We ran r²SCAN on TiCr5 (C2/m) ((010) plane strained biaxially by -2.4%, remaining dimensions unchanged) and found that its mean distance to the nearest neighbour is 2.424 Å, its shortest distance from Ti to its first shell of neighbours is 2.432 Å and its longest distance from Ti to its first shell of neighbours is 2.818 Å.

When RbMg4P2Bi (P4/mmm) is calculated with PBEsol, the elastic constant C33 is 38.38 GPa and the elastic constant C44 is 0.82 GPa.

When MgZnCd2Te4 (Pm) is calculated with r2SCAN+D4, the volume is 32.7 Å³/atom.

We ran rVV10 on CaCd2GaAl (C2) and found that its density of states within about 0.4 eV of the Fermi level is 0.343 states/eV per atom.

When Ti5Ni3 (P4/mmm) is calculated with r2SCAN+rVV10, the density of states within about 0.2 eV of the Fermi level is 0.960 states/eV per atom.

We ran r²SCAN on Ga7P5As2 (R3m) and found that its density is 4.490 g/cm³, its mean distance to the nearest neighbour is 2.374 Å, its lattice constant a is 3.898 Å, its lattice constant c is 66.84 Å and its mean distance from the Ga site to its 4 nearest neighbours is 2.387 Å.

When ScAgAlSn (Pmmm) (in the ScAgGaSn lattice) is calculated with PET-OMat-S (machine-learned potential), the lowest optical phonon at the zone centre (negative if imaginary) is 64.52 cm⁻¹.

When CoBi (P63/mmc) (in the CoSb lattice) is calculated with PBEsol (remark: without LO-TO splitting), the highest zone-center phonon is 290 cm-1.